First-principles data

## LaZr7Si4 (Imma), far pair
PBEsol results
electronic DOS in a window of about ±0.4 eV centered on the Fermi energy: 0.740 states/eV per atom
pair interaction energy E_int (negative values indicate attraction): -0.117 eV

## Ti-Ni-Al compound Ti6Ni7Al16 (#225), Co on the Ni site (site 1 of 2), 1 out of 7
OFR2 results
electronic DOS in a window of about ±0.4 eV centered on the Fermi energy: 0.409 states/eV per atom

## Ir-Al compound IrAl3 (#194), Cd on the Ir site, dopant: Cd, 25%
HISS results
remark: doubtful: the cells may differ in a second way, such as a distortion that only some of them made, so their differences needn't come from the stated change
electronic DOS in a window of about ±0.4 eV centered on the Fermi energy: 0.197 states/eV per atom

## titanium cobalt arsenide TiCoAs (#62), (0 1 0) face, t_film = 3.7 Å
PBEsol+DMFT results
largest screened d-shell local moment in the paramagnetic phase: 0.217 Bohr magnetons
max. instantaneous d moment: 1.627 Bohr magnetons
QP mass enhancement: 1.308

## CsRbH2BrCl3 (C2)
PBEsol results
polycrystalline longitudinal elastic wave velocity vl: 2.604 km s⁻¹
polycrystalline shear wave velocity: 1.368 km s⁻¹
Debye temperature from elastic constants: 148.7 K

## Zr-Ir-Rh-Al compound Zr3Ir2RhAl3 (#189), (10-10) face, t_film = 12.2 Å
r2SCAN results
nearest-neighbor distance averaged over all atoms: 2.621 Å
film thickness t from the outermost nuclear positions: 10.67 Å
shortest interatomic distance: 2.520 Å

## La-Ir compound LaIr (#194), Y on the La site, 1 out of 16
HSE06 results
energy of substitution: 0.00 eV

## Ti-Pt-Ni-Zn compound TiPtNiZn (#119)
HSE06 results
electronic DOS in a window of about ±0.4 eV centered on the Fermi energy: 0.220 states/eV per atom

## Cu3AsS4 (#215), Sb on the S site, 1 out of 16
HSE06 results
remark: doubtful: it includes the strain energy of another functional's geometry
energy of substitution: 1.77 eV

## zircon-type VBiO4, W on the vanadium site, dopant: W, 12.5%
PBEsol results
net spin magnetisation per cell: 1 Bohr magnetons
largest local spin magnetic moment μ_spin: 0.403 Bohr magnetons

## tungsten iridium oxide WIrO6 (#225), Mo on the W site, 1 out of 4
HSE12s results
remark: doubtful
spin polarization near EF: 2.27 %
net spin magnetisation per cell: 11.29 Bohr magnetons
largest local spin magnetic moment μ_spin: 1.242 Bohr magnetons

## tantalum tungsten titanium carbide Ta2WTiC4 (#119), (1 0 0) face, t_film = 11.0 Å
HSE06 results
theoretical energy band gap: 0.00 eV

## AsSeCl (P3m1), sheet, 3 layers
rev-vdW-DF2 results
cleaving energy: 0.43 J/m2

## neptunium chloride NpCl4 (#141)
HSE06 results
net spin moment: 0.60 μB/atom

## titanium zinc nitride Ti3ZnN (#194), neutral N-on-Zn antisite defect, simulation box of 30 atoms
HSE12s results
electronic DOS in a window of about ±0.4 eV centered on the Fermi energy: 0.357 states/eV per atom

## LaTaGe (P4/nmm), (100) surface, 8.1 Å film
HSE06 results
vacuum work function: 3.27 eV

## Ca2SnO4 (Pbam), Y substituting for Sn, 1 in 4
HSE06 results
theoretical widest DOS gap near the Fermi level EF: 3.592 eV
theoretical energy gap between occupied and unoccupied states: 0.868 eV
net spin magnetisation per cell: 1 Bohr magnetons
largest local spin magnetic moment μ_spin: 0.362 Bohr magnetons
experimental value: undoped Ca2SnO4 (Pbam): band gap 5.05 eV

## Cr2W2CN3 (#187), Mo on the W site, dopant: Mo, 25%
r2SCAN results
electronic DOS in a window of about ±0.4 eV centered on the Fermi energy: 0.560 states/eV per atom

## Al2GeO5 (#63), (0 0 1) face, t_film = 4.7 Å
rigid-ion Morse (force field) results
specific surface energy: 2.20 J/m2

## Zr-In-Ga compound Zr12In3Ga (#123), neutral vacancy on the Zr sublattice (site 2 of 5), simulation box of 32 atoms
r²SCAN+SOC results
electronic DOS in a window of about ±0.4 eV centered on the Fermi energy: 0.895 states/eV per atom

## Pb3MgS2Se2 (#160), (11-20) face, t_film = 10.3 Å
r2SCAN results
remark: doubtful: it includes the strain energy of another functional's geometry
specific surface energy: 0.42 J/m2

## Rb-K-Na-Bi compound Rb3KNa2Bi2 (#156), neutral Li in an interstitial position, 32-atom cell, chemical potentials of the pure elements
r2SCAN results
E_form: 0.96 eV

## TaS2 (R-3m)
r2SCAN results
theoretical energy band gap: 0.00 eV

## tetragonal MoFeSr2O6 (#87), (1 0 0) face, t_film = 5.5 Å
r2SCAN results
nearest-neighbor distance averaged over all atoms: 1.945 Å
film thickness t from the outermost nuclear positions: 5.161 Å
shortest interatomic distance: 1.778 Å